Simulation summary

* GeC5Si2 [Cm, No. 8], +2% uniaxial strain along [100]: HSE06@PBE calculated VBM–CBM gap 2.04 eV